Computed values

cubic copper tantalum selenide (100) on tetragonal Ba₂OTe (001) / r²SCAN+rVV10 / work of separation W_sep: 0.53 J/m^2 / dipole-induced potential shift at the interface: 1.43 eV